Computed values

Al$_4$Pt$_2$RhRu (P4mm), $\mathrm{Mn_{Ru}}$ defect, site fraction 1/4
functional: BLYP
DOS within ~0.4 eV of E$_F$: 0.377 states/eV per atom
spin polarization ratio near the Fermi energy: -17.73 %
total magnetization of the cell: 2.121 μ_B
highest spin moment of any atom: 2.200 μ_B

AlZr$_3$CN (P$\bar{3}$m1), $\mathrm{Hf_{Zr}}$ defect (next to 3 C), site fraction 1/18
functional: HSEsol
DOS within ~0.4 eV of E$_F$: 0.304 states/eV per atom

CaPt3PdB (P6/mmm), Sr substituting for Ca (18-fold site), 25% Sr
functional: hybrid DFT (HSE06)
DOS within ~0.4 eV of E$_F$: 0.349 states/eV per atom

ordered Ba$_{0.5}$Sr$_{0.25}$Ca$_{0.25}$ (P4mm), $\mathrm{Ba_{Ca}}^{0}$ defect, 32-atom supercell
functional: DFT (r2SCAN)
DOS within ~0.4 eV of E$_F$: 1.336 states/eV per atom